Within r2SCAN, rhombohedral Ca₂MnPt₃ in R3̄m is found to have a formation energy per atom of -0.9 eV/atom.